Simulation summary

| compound | symmetry | method | result |
|---|---|---|---|
| monoclinic La2Ba2O5 | P21/c | HLE17 | median photon energy of the optical transitions 8.389 eV |
| tetragonal Ta2NbZrGe2 | P4mm | PET-OMat-S (machine-learned potential) | polycrystalline shear modulus in the Voigt-Reuss-Hill approximation 44.81 GPa; polycrystalline Young's modulus (Hill) 123.0 GPa; single-crystal elastic constant C11 203.8 GPa; single-crystal elastic constant C12 199.2 GPa; single-crystal elastic constant C13 80.90 GPa; single-crystal elastic constant C33 318.7 GPa |
| tetragonal Cd2Pd5Ni | I4/mmm | r²SCAN | mass density 10.89 g/cm3; mean nearest-neighbour (NN) spacing 2.773 angstrom; lattice constant a 5.735 angstrom; cell length c 7.565 angstrom; average distance from the Ni site to its 12 nearest neighbors 2.804 angstrom |
| orthorhombic AlIn2BAs4 | Amm2 | PET-MAD-S 1.6 (machine-learned potential) | average volume per atom 22.9 Å^3/atom |
| trigonal Pt2Co4Fe2Mn | P3m1 | PET-OMat-S (machine-learned potential) | formation energy 0.03 eV/atom |
| orthorhombic AuSbTe2 | Cmmm | vdW-DF3-opt1 | formation energy -0.01 eV/atom |
| ZrVS4 | P-3m1 | r2SCAN+D3(BJ)-ATM | formation energy -1.41 eV/atom |
| cubic Cu5Ti | F-43m | PET-OMAD-S (machine-learned potential) | formation energy -0.04 eV/atom |